Relaxed structures from a DFT study of a Ga dangling bond (backed by two As and one O) near the interface of Al2O3 on cation-terminated In0.5Ga0.5As(001)

They can include metastable forms and reference structures, such as a clean host or a free molecule. Learned potentials proposed many of the starting structures, and made any amorphous part.

A reaction's end (Al58As48Ga28H5In28NO98), relaxed in r2SCAN:
266
Lattice="11.849 0 0 0 11.7451 0 0.4268 0.5867 31.418" pbc="T T T"
In 0.433 0.147 0.026
H 5.009 2.738 0.079
Ga 9.131 3.17 0.082
O 7.921 10.601 0.099
In 11.45 6.644 0.272
In 6.198 0.029 0.479
Ga 2.631 3.428 0.483
Ga 9.004 9.294 0.849
Ga 2.923 9.232 0.883
As 4.4 4.894 1.621
As 7.655 1.858 1.657
As 10.283 4.744 1.665
As 1.554 7.525 1.849
As 7.558 7.499 1.771
As 1.654 1.661 1.863
As 10.555 10.822 1.894
As 4.449 10.671 2.038
In 5.947 3.332 3.115
Ga 9.023 0.406 3.235
In 0.047 3.256 3.161
Ga 8.917 6.109 3.258
Ga 3.072 6.176 3.278
In 6.019 8.992 3.309
In 0.091 9.167 3.334
Ga 3.038 0.388 3.432
As 7.652 10.578 4.644
As 4.484 1.849 4.743
As 10.316 1.866 4.739
As 1.689 4.672 4.674
As 7.556 4.674 4.72
As 10.317 7.614 4.694
As 4.357 7.649 4.785
As 1.706 10.586 4.815
In 6.054 0.283 6.154
In 11.907 0.346 6.188
Ga 3.056 3.257 6.189
Ga 8.941 3.262 6.213
In 0.101 6.17 6.153
In 6 6.17 6.201
Ga 8.976 9.111 6.152
Ga 3.044 9.132 6.268
As 10.338 4.72 7.644
As 7.604 7.668 7.639
As 10.325 10.579 7.632
As 1.688 1.792 7.65
As 7.609 1.762 7.666
As 4.403 4.708 7.667
As 1.669 7.638 7.669
As 4.441 10.603 7.667
Ga 3.051 0.318 9.112
Ga 8.979 0.291 9.119
In 6.009 3.239 9.129
In 11.926 3.244 9.128
Ga 3.043 6.173 9.117
Ga 8.98 6.196 9.094
In 6.009 9.114 9.141
In 11.906 9.112 9.118
As 10.346 1.75 10.592
As 4.409 1.775 10.589
As 1.665 4.739 10.581
As 7.623 4.733 10.566
As 4.42 7.607 10.587
As 10.339 7.621 10.596
As 1.663 10.591 10.558
As 7.62 10.573 10.593
In 6.051 0.337 12.049
Ga 3.031 3.265 12.011
Ga 8.992 3.265 12.022
Ga 3.004 9.076 11.98
Ga 8.962 9.075 12.047
In 11.937 0.285 12.091
In 6.047 6.177 12.091
In 11.938 6.178 12.108
As 4.397 10.534 13.365
As 7.635 1.848 13.501
As 1.658 1.853 13.492
As 4.415 4.687 13.497
As 10.317 10.514 13.512
As 10.36 4.67 13.561
As 7.654 7.62 13.589
As 1.669 7.682 13.562
Ga 3.076 0.303 14.75
Ga 8.996 0.326 14.899
Ga 3.056 6.154 14.94
In 5.987 9.169 14.908
In 5.971 3.226 15.019
In 11.936 3.245 15.12
Ga 9.018 6.095 15.076
In 11.808 9.022 15.083
As 1.615 10.732 16.209
As 4.509 1.49 16.328
As 7.47 10.792 16.309
As 4.502 7.59 16.386
As 10.38 1.605 16.503
As 7.649 4.569 16.532
As 1.78 4.737 16.491
As 10.385 7.459 16.69
Ga 2.903 9.08 17.408
Ga 8.766 9.137 17.5
Ga 3.085 2.929 17.621
In 6.419 6.468 17.799
In 0.436 0.501 18.028
Ga 8.89 2.845 18.005
O 1.53 8.027 18.145
In 6.098 0.412 18.282
In 0.509 6.208 18.314
O 7.384 8.189 18.384
O 1.641 2.139 18.574
O 7.878 1.506 18.911
O 4.356 3.35 18.932
H 9.653 3.742 19.014
O 2.823 10.041 19.087
O 8.765 10.182 19.124
O 3.399 6.043 19.51
O 4.345 0.715 19.576
Al 1.369 9 19.591
O 5.743 10.267 19.667
O 0.775 4.637 19.756
Al 4.605 4.853 19.783
O 6.094 5.847 19.787
Al 7.238 9.317 19.762
O 11.513 9.341 19.831
O 11.689 11.767 19.953
Al 1.188 2.965 20.065
Al 10.216 10.654 20.128
Al 4.06 10.802 20.138
O 11.823 6.967 20.464
Al 4.41 2.256 20.562
Al 8.051 1.475 20.734
O 11.493 2.511 20.785
O 6.311 2.201 20.874
O 2.292 8.329 20.945
Al 3.141 6.831 21
O 9.61 0.497 21.106
O 2.638 2.937 21.085
Al 0.512 5.523 21.241
O 7.228 8.221 21.189
Al 11.031 8.348 21.332
O 4.796 4.027 21.364
Al 6.237 6.721 21.362
O 9.616 9.558 21.421
O 8.601 3.1 21.478
Al 11.447 0.863 21.634
O 3.221 10.62 21.79
Al 10.33 3.295 21.913
Al 6.742 3.682 21.893
O 7.377 11.908 21.887
O 2.171 5.67 21.99
O 4.594 6.941 21.991
O 4.35 1.19 22.14
O 11.01 4.911 22.212
O 6.977 5.43 22.334
O 1.283 0.923 22.358
Al 3.114 4.083 22.439
O 9.924 7.39 22.456
Al 8.52 8.553 22.494
O 0.362 9.052 22.517
Al 2.181 9.254 22.47
Al 6.027 1.073 22.59
Al 9.004 11.473 22.795
Al 2.911 12.116 22.784
O 10.884 11.438 23.03
O 11.042 2.297 23.201
O 6.559 2.681 23.339
Al 10.332 6.027 23.467
O 1.632 3.748 23.593
O 2.906 8.098 23.629
O 4.199 4.75 23.695
O 8.557 9.952 23.676
Al 1.086 2.054 23.767
Al 3.826 6.555 23.81
O 7.623 7.661 23.813
Al 11.827 10.22 23.819
O 8.851 1.16 23.926
Al 7.363 5.951 24.011
O 1.809 10.327 24.068
O 9.017 5.14 24.198
O 2.841 1.302 24.312
O 6.204 12.18 24.35
O 11.792 6.36 24.428
Al 7.348 1.767 24.602
Al 1.218 5.101 24.725
O 5.279 6.767 24.783
Al 10.343 1.644 24.852
Al 8.172 8.909 25.1
Al 2.423 8.975 25.097
O 12.118 1.401 25.18
O 6.865 4.783 25.232
O 2.659 5.936 25.247
O 11.026 9.533 25.226
Al 5.089 4.722 25.258
O 6.357 9.487 25.398
O 9.486 7.53 25.541
O 10.289 3.317 25.739
Al 8.596 4.12 25.685
Al 11.432 7.761 25.695
Al 3.746 1.456 25.832
Al 6.101 11.185 25.822
O 4.685 3.024 25.931
Al 5.393 8.107 25.958
O 7.877 2.507 26.065
O 1.259 8.318 26.216
O 3.734 8.749 26.221
O 9.772 12.209 26.233
O 1.062 4.295 26.3
O 4.596 11.779 26.493
O 8.585 9.65 26.706
Al 10.277 10.472 26.692
Al 0.741 1.014 26.794
O 4.54 5.345 26.942
O 2.406 1.432 27.04
Al 2.658 5.082 27.029
Al 11.444 3.657 27.072
Al 9.421 6.635 27.055
O 11.184 6.577 27.052
O 12.09 11.15 27.052
O 8.861 4.992 27.232
O 6.506 7.457 27.194
O 6.973 12.04 27.16
Al 8.494 1.234 27.324
Al 2.6 8.115 27.616
Al 4.917 3.621 27.692
O 11.601 2.06 27.845
O 1.959 6.442 27.983
Al 7.594 8.768 28.065
O 3.123 3.721 28.162
O 10.809 9.443 28.217
O 6.41 4.473 28.34
Al 5.441 11.982 28.33
O 4.918 2.022 28.444
Al 12.147 6.203 28.448
Al 5.467 6.273 28.354
O 6.036 9.864 28.426
O 8.961 2.623 28.528
O 8.889 7.425 28.469
O 4.143 7.697 28.463
Al 12.181 10.429 28.626
Al 3.065 1.879 28.652
Al 8.11 4.176 28.676
O 11.803 4.485 28.68
O 1.912 9.524 28.725
O 9.246 12.007 28.774
O 3.698 11.856 29.099
Al 10.511 1.47 29.177
Al 5.202 8.687 29.426
Al 9.987 8.458 29.455
O 8.416 9.469 29.525
H 4.653 5.524 29.639
O 11.451 7.168 29.686
O 6.336 7.359 29.746
O 11.725 11.802 29.706
Al 2.984 10.471 29.78
Al 8.079 11.14 29.753
O 6.545 12.06 29.841
O 1.801 2.12 29.92
Al 0.713 3.528 29.998
H 4.764 2.62 30.161
H 4.812 4.285 30.273
O 8.348 4.741 30.407
O 10.941 2.692 30.569
O 4.191 9.453 30.624
N 4.662 3.39 30.84
O 1.549 4.648 31.064
O 10.469 8.821 31.174
O 2.125 10.817 31.277
In 6.956 6.32 31.389

A reaction's end (Al58As48Ga28H5In28NO98), relaxed in r2SCAN:
266
Lattice="11.849 0 0 0 11.7451 0 0.4268 0.5867 31.418" pbc="T T T"
Ga 2.689 3.629 0.03
In 0.542 0.132 0.101
Ga 9.068 3.103 0.1
In 6.569 5.634 0.071
O 7.899 10.6 0.133
In 11.362 6.575 0.307
In 6.142 0.048 0.475
Ga 2.931 9.156 0.872
Ga 9.002 9.294 0.871
As 4.517 4.654 1.65
As 7.675 1.778 1.689
As 10.239 4.67 1.693
As 1.807 1.763 1.76
As 1.569 7.434 1.84
As 7.577 7.488 1.775
As 10.601 10.779 1.891
As 4.439 10.617 2.027
In 0.105 3.176 3.097
Ga 9.073 0.35 3.245
In 6.028 3.217 3.2
Ga 3.171 6.052 3.217
Ga 8.907 6.065 3.272
In 6.028 8.965 3.31
In 0.115 9.108 3.336
Ga 3.002 0.38 3.372
As 1.72 4.616 4.64
As 7.676 10.535 4.645
As 10.355 1.837 4.727
As 10.336 7.559 4.693
As 4.488 1.758 4.756
As 7.586 4.633 4.766
As 4.369 7.59 4.757
As 1.727 10.546 4.796
In 0.141 6.111 6.128
Ga 8.996 9.066 6.147
In 6.073 0.224 6.165
In 11.925 0.299 6.172
Ga 3.072 3.206 6.171
Ga 8.987 3.22 6.223
In 6.003 6.134 6.204
Ga 3.061 9.081 6.243
As 1.703 1.744 7.643
As 10.377 4.683 7.648
As 7.621 7.625 7.637
As 10.341 10.541 7.627
As 7.631 1.72 7.662
As 4.41 4.663 7.662
As 1.685 7.595 7.656
As 4.454 10.543 7.666
Ga 3.067 0.273 9.1
Ga 8.994 0.252 9.114
In 6.025 3.2 9.116
In 11.951 3.198 9.126
Ga 3.055 6.133 9.108
Ga 9.002 6.157 9.086
In 6.026 9.067 9.14
In 11.923 9.071 9.104
As 4.421 1.74 10.58
As 10.358 1.714 10.591
As 1.679 4.703 10.581
As 7.636 4.698 10.558
As 4.43 7.567 10.586
As 10.352 7.589 10.591
As 7.631 10.537 10.591
As 1.674 10.553 10.552
In 6.061 0.304 12.039
Ga 3.046 3.231 12.005
Ga 9.002 3.232 12.014
Ga 3.014 9.042 11.972
Ga 8.974 9.041 12.04
In 11.949 0.25 12.082
In 6.059 6.139 12.082
In 11.949 6.144 12.099
As 4.403 10.506 13.36
As 1.666 1.824 13.487
As 7.641 1.82 13.497
As 4.425 4.656 13.496
As 10.323 10.486 13.507
As 10.366 4.642 13.556
As 7.662 7.589 13.584
As 1.676 7.652 13.558
Ga 3.082 0.276 14.743
Ga 9 0.298 14.89
Ga 3.063 6.127 14.933
In 5.993 9.14 14.897
In 5.978 3.196 15.016
In 11.94 3.217 15.11
Ga 9.024 6.069 15.067
In 11.814 8.995 15.073
As 1.617 10.71 16.203
As 4.501 1.475 16.332
As 7.464 10.774 16.301
As 4.505 7.567 16.382
As 10.374 1.584 16.499
As 7.653 4.547 16.531
As 1.776 4.719 16.485
As 10.382 7.442 16.685
Ga 2.908 9.063 17.4
Ga 8.762 9.124 17.491
Ga 3.075 2.919 17.62
In 6.426 6.451 17.791
In 0.437 0.489 18.013
Ga 8.886 2.829 18
O 1.53 8.013 18.14
In 6.089 0.405 18.273
In 0.496 6.198 18.295
O 7.385 8.173 18.386
O 1.628 2.133 18.579
O 7.856 1.508 18.919
O 4.344 3.343 18.936
H 9.655 3.71 19.021
O 2.82 10.037 19.079
O 8.755 10.182 19.113
O 3.379 6.033 19.501
O 4.342 0.715 19.594
Al 1.361 9 19.572
Al 7.231 9.313 19.75
O 5.736 10.263 19.664
O 0.74 4.636 19.756
Al 4.59 4.851 19.777
O 6.082 5.843 19.787
O 11.509 9.347 19.818
O 11.681 11.772 19.948
Al 1.167 2.968 20.062
Al 10.205 10.657 20.113
Al 4.051 10.8 20.134
O 11.805 6.971 20.461
Al 4.389 2.259 20.566
Al 8.031 1.489 20.737
O 11.485 2.514 20.816
O 6.291 2.218 20.89
O 2.279 8.331 20.932
Al 3.115 6.826 20.985
O 9.596 0.506 21.1
O 2.616 2.944 21.08
Al 0.479 5.526 21.239
O 7.214 8.227 21.188
Al 11.023 8.353 21.321
O 4.77 4.041 21.368
Al 6.218 6.729 21.351
O 9.611 9.558 21.402
O 8.586 3.11 21.495
Al 11.45 0.854 21.616
O 3.212 10.63 21.789
Al 10.316 3.296 21.939
Al 6.729 3.705 21.898
O 7.364 11.939 21.909
O 2.143 5.674 21.984
O 4.569 6.945 21.976
O 4.321 1.213 22.166
O 10.982 4.92 22.226
O 1.271 0.936 22.38
Al 3.09 4.092 22.426
O 6.948 5.455 22.352
Al 2.173 9.26 22.449
O 9.914 7.403 22.458
Al 8.515 8.568 22.484
O 0.355 9.062 22.508
Al 6.003 1.102 22.597
Al 9.003 11.502 22.789
Al 2.893 12.115 22.812
O 10.886 11.455 23.014
O 11.033 2.336 23.252
O 6.537 2.712 23.348
Al 10.298 6.041 23.478
O 1.628 3.756 23.603
O 2.889 8.107 23.617
O 4.175 4.768 23.692
O 8.576 9.977 23.658
Al 1.059 2.069 23.785
Al 3.829 6.577 23.791
O 7.626 7.702 23.824
Al 11.824 10.235 23.8
O 8.861 1.172 23.935
Al 7.296 6.003 24.037
O 1.808 10.349 24.049
O 8.971 5.188 24.236
O 6.188 0.472 24.367
O 2.817 1.292 24.355
O 11.771 6.372 24.431
Al 7.356 1.785 24.58
Al 1.194 5.114 24.717
O 5.296 6.839 24.724
Al 10.329 1.684 24.895
Al 2.416 8.999 25.073
Al 8.196 8.955 25.085
O 12.111 1.457 25.233
Al 5.059 4.649 25.228
O 6.815 4.803 25.243
O 11.051 9.566 25.228
O 2.638 5.952 25.25
O 6.381 9.565 25.387
O 9.493 7.578 25.547
Al 8.551 4.148 25.709
Al 11.419 7.779 25.695
O 10.251 3.361 25.782
Al 3.711 1.468 25.878
Al 5.415 8.184 25.883
Al 6.099 11.245 25.852
O 7.847 2.527 26.041
O 4.639 3.034 25.961
O 1.271 8.316 26.203
O 3.746 8.795 26.186
O 9.768 0.506 26.269
O 1.043 4.312 26.305
O 4.593 11.817 26.542
O 8.621 9.717 26.679
Al 10.312 10.518 26.691
Al 0.764 1.049 26.837
O 4.548 5.371 26.883
Al 2.631 5.113 26.989
O 11.158 6.581 27.047
Al 9.391 6.66 27.049
O 2.414 1.507 27.121
Al 11.43 3.651 27.087
O 6.609 7.488 27.063
O 12.123 11.175 27.068
O 6.965 12.063 27.209
O 8.73 5.056 27.251
Al 8.474 1.297 27.368
Al 2.62 8.118 27.561
Al 4.869 3.676 27.729
O 11.556 2.051 27.873
O 1.94 6.456 28.005
Al 7.668 8.864 28.013
Al 5.641 6.342 28.082
O 3.116 3.842 28.206
O 10.843 9.446 28.203
O 4.207 7.592 28.339
Al 12.103 6.198 28.449
O 6.091 9.717 28.421
Al 5.435 12.129 28.359
O 4.919 2.109 28.471
O 8.715 2.673 28.52
O 6.269 4.636 28.464
O 8.875 7.473 28.463
Al 0.392 10.394 28.617
Al 8.007 4.235 28.722
O 11.731 4.487 28.675
O 1.992 9.518 28.681
Al 3.087 1.969 28.763
O 9.264 12.056 28.82
O 3.727 11.908 29.149
Al 10.638 1.322 29.251
Al 5.224 8.582 29.402
Al 10.005 8.48 29.461
O 8.458 9.518 29.506
H 2.9 6.128 29.7
O 11.45 7.185 29.686
O 11.805 11.727 29.748
O 6.14 7.084 29.774
Al 3.046 10.473 29.767
Al 8.095 11.173 29.794
O 6.531 12.027 29.839
O 1.694 2.131 29.879
Al 0.562 3.493 30.021
O 8.333 4.754 30.439
H 4.343 6.368 30.446
O 10.848 2.626 30.554
N 3.383 6.073 30.598
O 4.192 9.355 30.571
H 4.078 3.276 30.658
O 1.295 4.6 31.129
H 2.96 6.768 31.21
O 10.451 8.807 31.184
O 2.167 10.764 31.257

A reaction's end (Al58As48Ga28H5In28NO98), relaxed in r2SCAN:
266
Lattice="11.849 0 0 0 11.7451 0 0.4268 0.5867 31.418" pbc="T T T"
In 6.558 5.642 0.047
In 0.482 0.157 0.053
Ga 9.081 3.134 0.136
O 7.936 10.602 0.101
Ga 2.528 3.805 0.196
In 11.457 6.488 0.245
In 6.19 0.038 0.479
Ga 9.04 9.288 0.829
Ga 2.923 9.184 0.867
As 1.808 1.816 1.668
As 7.694 1.782 1.706
As 4.515 4.737 1.679
As 10.234 4.711 1.717
As 1.592 7.432 1.809
As 7.586 7.505 1.759
As 10.612 10.794 1.886
As 4.455 10.638 2.013
In 0.116 3.231 3.097
Ga 9.095 0.37 3.248
In 6.045 3.251 3.19
Ga 3.169 6.118 3.248
Ga 3.066 0.444 3.329
Ga 8.912 6.113 3.28
In 6.046 8.986 3.297
In 0.144 9.106 3.297
As 7.69 10.559 4.64
As 10.39 1.856 4.718
As 1.73 4.652 4.65
As 10.352 7.599 4.691
As 1.744 10.603 4.735
As 4.505 1.807 4.755
As 7.598 4.668 4.763
As 4.392 7.635 4.771
In 0.144 6.149 6.134
Ga 9.01 9.096 6.147
In 0.102 0.315 6.165
In 6.087 0.252 6.157
Ga 3.077 3.238 6.178
Ga 9.01 3.25 6.208
In 6.015 6.16 6.211
Ga 3.073 9.146 6.219
As 1.715 1.766 7.644
As 7.649 1.75 7.648
As 10.388 4.71 7.648
As 1.701 7.642 7.638
As 7.635 7.652 7.637
As 10.357 10.568 7.623
As 4.42 4.69 7.665
As 4.466 10.581 7.664
Ga 3.08 0.302 9.106
Ga 9.006 0.279 9.108
In 6.04 3.222 9.112
In 11.961 3.221 9.126
Ga 3.063 6.17 9.1
Ga 9.011 6.181 9.088
In 6.034 9.094 9.136
In 11.934 9.095 9.104
As 10.368 1.738 10.59
As 4.435 1.765 10.581
As 1.689 4.732 10.574
As 7.646 4.72 10.558
As 4.439 7.593 10.584
As 10.363 7.612 10.592
As 1.685 10.577 10.552
As 7.642 10.563 10.585
In 6.07 0.323 12.041
Ga 3.054 3.257 12.003
Ga 9.009 3.251 12.017
Ga 3.022 9.064 11.975
Ga 8.98 9.064 12.04
In 11.956 0.27 12.084
In 6.065 6.16 12.082
In 11.957 6.163 12.101
As 4.412 10.524 13.362
As 1.674 1.844 13.485
As 7.649 1.837 13.499
As 4.431 4.677 13.498
As 10.33 10.505 13.509
As 10.373 4.66 13.558
As 7.667 7.609 13.584
As 1.683 7.671 13.559
Ga 3.086 0.291 14.746
Ga 9.005 0.314 14.895
Ga 3.067 6.145 14.937
In 5.996 9.155 14.904
In 5.983 3.212 15.017
In 11.945 3.231 15.113
Ga 9.028 6.085 15.07
In 11.819 9.01 15.077
As 1.621 10.724 16.209
As 4.508 1.487 16.331
As 7.472 10.785 16.306
As 4.504 7.583 16.389
As 10.38 1.597 16.504
As 7.657 4.561 16.533
As 1.783 4.73 16.487
As 10.388 7.454 16.688
Ga 2.902 9.074 17.413
Ga 8.765 9.131 17.498
Ga 3.079 2.925 17.621
In 6.423 6.458 17.796
In 0.434 0.494 18.026
Ga 8.887 2.836 18.007
O 1.528 8.021 18.151
In 6.089 0.408 18.278
In 0.503 6.202 18.304
O 7.385 8.18 18.385
O 1.631 2.139 18.575
O 7.861 1.508 18.92
O 4.347 3.346 18.937
H 9.65 3.723 19.024
O 2.813 10.039 19.093
O 8.755 10.181 19.123
O 3.381 6.036 19.513
O 4.339 0.713 19.59
Al 1.358 8.997 19.592
O 5.732 10.262 19.665
O 0.752 4.64 19.76
Al 4.591 4.852 19.783
O 6.081 5.846 19.789
Al 7.227 9.314 19.754
O 11.503 9.347 19.832
O 11.675 11.773 19.956
Al 1.172 2.968 20.062
Al 10.203 10.659 20.125
Al 4.05 10.8 20.142
O 11.812 6.975 20.473
Al 4.394 2.256 20.566
Al 8.03 1.483 20.74
O 11.483 2.515 20.798
O 6.292 2.211 20.888
O 2.282 8.33 20.95
Al 3.12 6.827 20.999
O 9.593 0.505 21.11
O 2.621 2.937 21.081
Al 0.487 5.526 21.245
O 7.21 8.224 21.188
Al 11.018 8.355 21.334
O 4.774 4.035 21.37
Al 6.221 6.723 21.36
O 9.605 9.569 21.422
O 8.582 3.107 21.492
Al 11.437 0.864 21.633
O 3.214 10.623 21.8
Al 10.313 3.295 21.92
Al 6.726 3.691 21.905
O 7.358 11.919 21.9
O 2.15 5.671 21.997
O 4.575 6.936 21.991
O 4.328 1.203 22.158
O 10.982 4.915 22.221
O 1.269 0.923 22.373
Al 3.098 4.081 22.433
O 6.949 5.441 22.352
O 9.899 7.399 22.45
Al 8.502 8.564 22.491
O 0.353 9.06 22.52
Al 2.173 9.255 22.473
Al 6.005 1.082 22.602
Al 8.992 11.483 22.792
Al 2.896 12.117 22.802
O 10.874 11.448 23.035
O 11.027 2.305 23.215
O 6.535 2.69 23.352
Al 10.29 6.037 23.466
O 1.616 3.746 23.583
O 2.9 8.1 23.635
O 4.182 4.744 23.705
O 8.549 9.966 23.672
Al 1.062 2.057 23.776
Al 3.826 6.556 23.8
O 7.603 7.687 23.818
Al 11.819 10.229 23.818
O 8.835 1.165 23.929
Al 7.301 5.983 24.036
O 1.803 10.33 24.074
O 8.973 5.171 24.222
O 2.819 1.3 24.338
O 11.764 6.38 24.407
O 6.179 12.19 24.374
Al 7.334 1.769 24.603
Al 1.178 5.112 24.685
O 5.285 6.791 24.759
Al 10.321 1.65 24.861
Al 8.17 8.934 25.095
Al 2.414 8.976 25.101
O 12.099 1.424 25.203
O 6.828 4.784 25.245
O 2.629 5.932 25.23
O 11.024 9.546 25.23
Al 5.066 4.662 25.258
O 6.351 9.523 25.41
O 9.465 7.555 25.54
O 10.241 3.323 25.738
Al 8.553 4.125 25.692
Al 11.411 7.772 25.686
Al 3.708 1.465 25.865
Al 5.399 8.133 25.931
Al 6.08 11.213 25.862
O 4.663 3.019 25.973
O 7.838 2.509 26.069
O 1.254 8.306 26.215
O 3.732 8.748 26.229
O 9.753 12.222 26.244
O 1.004 4.309 26.26
O 4.583 11.816 26.548
O 8.591 9.682 26.699
Al 10.283 10.489 26.703
Al 0.724 1.021 26.815
O 4.524 5.36 26.93
Al 2.605 5.087 26.953
Al 9.388 6.637 27.042
O 11.152 6.574 27.023
O 2.384 1.435 27.086
Al 11.408 3.646 27.051
O 6.552 7.447 27.133
O 12.085 11.152 27.058
O 8.787 5.006 27.242
O 6.945 12.056 27.209
Al 8.472 1.251 27.343
Al 2.6 8.096 27.608
Al 4.848 3.674 27.755
O 11.557 2.058 27.851
O 1.931 6.423 27.977
Al 7.633 8.803 28.041
O 3.044 3.744 28.079
Al 5.573 6.296 28.21
O 10.816 9.445 28.224
O 6.329 4.582 28.422
Al 12.102 6.19 28.419
O 4.16 7.592 28.436
O 6.075 9.728 28.438
Al 5.412 12.115 28.368
O 4.887 2.112 28.532
O 8.861 2.629 28.534
O 8.875 7.436 28.461
O 11.714 4.484 28.64
Al 12.199 10.42 28.631
Al 3.036 1.948 28.699
Al 8.057 4.195 28.708
O 1.945 9.52 28.704
O 9.243 12.005 28.782
O 3.685 11.904 29.133
Al 10.515 1.431 29.2
Al 5.211 8.594 29.433
H 3.146 5.534 29.543
Al 10 8.448 29.467
O 8.433 9.464 29.532
O 11.431 7.157 29.659
O 11.771 11.813 29.708
O 6.201 7.144 29.784
Al 3.012 10.475 29.77
Al 8.075 11.131 29.766
O 6.529 12.025 29.84
O 1.765 2.257 29.937
Al 0.549 3.561 30.015
N 3.882 5.249 30.185
O 8.338 4.726 30.436
O 10.86 2.671 30.566
H 4.185 6.116 30.621
O 4.188 9.402 30.589
H 5.311 2.631 30.655
O 1.181 4.793 31.099
O 10.495 8.787 31.177
O 2.144 10.8 31.265
H 5.34 2.847 31.376
